DFT results

Task: estimate the r2SCAN+SOC result for Y$_4$InAl (P$\bar{6}$m2, no. 187).
Answer: volume 28 Å³ per atom

Task: estimate the DFT (PBEsol) result for ZnTiTa (P4/nmm, no. 129).
Answer: volume 16 Å³ per atom

Q: What does hybrid DFT (HSE06) give for Co$_2$FeAl (P4/mmm, no. 123)?
A: The volume is 12 Å³ per atom.

Q: What does hybrid DFT (HSE06) give for HfZrGa (P4/nmm)?
A: The volume is 21 Å³ per atom.

Task: estimate the DFT (LDA) result for InGa$_3$NAs$_3$ (Pm, no. 6) ((010) in-plane biaxial strain of +2%).
Answer: volume 21 Å³ per atom

Task: estimate the DFT (LDA) result for CaAg$_2$Se$_2$ (P$\bar{3}$m1, no. 164).
Answer: volume 21 Å³ per atom

Q: What does DFT (PBEsol) give for CsZnSb (P$\bar{6}$m2, no. 187)?
A: The volume is 35 Å³ per atom.

Q: What does PET-OMat-S (machine-learned potential) give for BaCaMgTe3 (Cmcm)?
A: The volume is 35 Å³ per atom.